Crystal & Symmetry & Functional & Remark & Result \\
\hline
BiSbSTe$_{2}$ & Cm & DFT-r2SCAN & - & direction-averaged hole mass m$_{h}$ (harmonic mean) 0.512 mₑ \\
In$_{4}$GaAlP$_{6}$ & Pm & DFT-PBE & - & direction-averaged hole mass m$_{h}$ (harmonic mean) 0.162 mₑ; enthalpy of mixing ΔH$_{mix}$ from the Pm end members Ga$_{5}$AlP$_{6}$ and In$_{5}$AlP$_{6}$ 10.56 meV per atom \\
ScBi$_{2}$SbTe$_{6}$ & Cm & WC & doubtful: differences from other cells or methods may come from unequal k-meshes, smearings or other settings & direction-averaged hole mass m$_{h}$ (harmonic mean) 0.502 mₑ \\
MgZnSn2O6 & R3 & DFT-PBEsol & - & direction-averaged hole mass m$_{h}$ (harmonic mean) 1.996 mₑ; Hill-averaged shear modulus G$_{H}$ 64.26 GPa; Young's modulus (Voigt–Reuss–Hill average) 169.6 GPa; C11 290.1 GPa; C12 136.2 GPa; C13 91.15 GPa \\